Simulation summary

When NbTaSi<sub>2</sub>N<sub>6</sub> (Pbcn, No. 60) is calculated with r²SCAN, the volume per atom is 11.6 A^3/atom.
We ran HSE06 on GaCuBaP<sub>2</sub> (Cmc2<sub>1</sub>, No. 36) and found that its calculated minimum vertical gap between the valence and conduction bands is 0.41 eV and its mass per unit volume is 5.15 g/cc.
We ran DD-RSH-CAM with spin-orbit coupling on zavaritskite (BiOF) (P4/nmm, No. 129) and found that its calculated E<sub>g</sub>^dir − E<sub>g</sub> (DD-RSH-CAM) is 0.00 eV.
We ran r2SCAN+rVV10 on NbCo2As3 (R-3m) and found that its volume per atom is 15.1 A^3/atom.